Calculated properties

Q: What does RPA@r2SCAN give for TiSn2O6 (space group P312, No. 149) (remark: doubtful: a label or description may not fit the structure that was computed)?
A: The relative energy taking the P-31m atomic ordering with 67% unlike-species pairs as zero is -48.62 meV/atom.